First-principles data

## bare Rh(111), Si atom (bonded to O and 3 C) of intact adsorbed SiMe3(OMe), coverage 1.01 per nm²
RPBE ΔSCF on r²SCAN+rVV10 geometries results
remark: its lab check passed, but had no case like this; the hole is probably overscreened in this small cell
Fermi-referenced Si 2p3/2 XPS binding energy calibrated to a single measured peak: 101.05 eV

## process ZnCl(g) + e⁻ → Zn(g) + Cl⁺(g) + 2e⁻
r²SCAN-D4//ωB97X-D3(BJ) results
remark: not checked against measurements
thermodynamic energy threshold E_thr at 0 K: 15.38 eV

## methylated a-SiO2 (SiOCH model) with 2.8 Si-CH3 and 1.4 OH per nm², reaction C3H9Si* + H2 → C3H10Si + H* at a full inhibitor layer of hexamethyldisilazane (bound by SiMe3(NHSiMe3) + H* → SiC3H9* + SiC3H11N; 0.7 per nm²), supercell area of 1.45 nm²
r²SCAN+rVV10 results
remark: one patch of a glass that a learned potential made; the slab may have a lower form
d_TS(Si–H) of the bond formed in the reaction: 1.74 Å
d_TS(H–O) of the bond formed in the reaction: 1.30 Å
transition-state distance of the cleaved H-H bond: 0.92 Å
Si–O separation at the saddle point for the bond that breaks: 2.08 Å
lower bound on the imaginary frequency of the transition state: 936 cm^-1
zero-point vibrational energy (ZPVE) correction to the transition-state energy vs separated reactants: 0.10 eV

## sinoite (disilicon dinitride oxide), vacancy–H defect pair (V_O–H_i), charge -2, spin 1/2, about C1 symmetry, nucleus: Si with 1 O at 1.65 Å and 3 N at 1.69 to 1.76 Å, 3.4 Å from the atom with the most spin
HSE06 hybrid DFT results
spin density integrated over the atom's Voronoi cell: 0.007 electrons
s-orbital spin population in the atom's PAW sphere: 0.004 electrons
l = 1 component of the spin population in the atom's PAW sphere: 0.003 electrons

## bare Cu(111) versus methylated amorphous SiO2 (a model of SiOCH), with 2.8 Si-CH3 and 1.4 OH per nm², initial uptake of HfCl4 after the inhibitor pyridine (100 Pa; a layer with a one-molecule gap in each cell wherever it stays), precursor at 10 Pa
transition-state theory on r²SCAN+rVV10 (no better than guessing on published processes) results
remark: this method missed its lab check on sticking probabilities; first steps on ideal surfaces, not a film's selectivity; one patch of a glass that a learned potential made; the limits are for a further step that takes 1 s or no time; the slab may have a lower form; this approach missed its lab check on selectivity; uptake on Cu(111) is rough
lower bound on the uptake rate on Cu(111) relative to that on SiOCH at 150 °C, as log10: -7.2
lower bound on the uptake rate on Cu(111) relative to that on SiOCH at 250 °C, as log10: -8.1
lower bound on the uptake rate on Cu(111) relative to that on SiOCH at 350 °C, as log10: -5.4
upper bound for the uptake rate on Cu(111) relative to that on SiOCH, as log10, at 150 °C: 0.7
upper bound for the uptake rate on Cu(111) relative to that on SiOCH, as log10, at 250 °C: 1.4
upper bound for the uptake rate on Cu(111) relative to that on SiOCH, as log10, at 350 °C: 1.8

## TiN(100), bare before modification, with each of 1.4 N per nm² replaced by 3 Cl, reaction N(surface) + 3 HCl(g) → 3 Cl(surface) + NH3(g), cell area 0.71 nm²
RPBE//r²SCAN+rVV10 results
remark: not checked against measurements
cumulative average reaction energy up to this coverage, starting from zero: -2.62 eV

## Ru(0001) with a quarter monolayer of atomic oxygen adsorbed at hcp hollows in a (2×2) arrangement, surface O atom (bonded to 2 Ru, and to Si of the adsorbate; 0.5 Å above the adsorbate-free surface's top heavy atom) beside reacted Si2Cl6 (split into Cl4Si2 (on O and Ru) and 2 × Cl (on Ru)), 0.99 nm⁻² coverage
r²SCAN+rVV10 results
remark: other products may be lower
smallest bonded O–Ru distance: 2.11 Å
max. O-Ru bond distance: 2.30 Å
O–Si bond length to the adsorbate: 1.62 Å

## gas-phase elimination of atomic hydrogen from SbH3⁺ yielding SbH2⁺
ωB97M-V//ωB97X-D3(BJ) results
remark: not checked against measurements
ΔE of dissociation at 0 K: 2.14 eV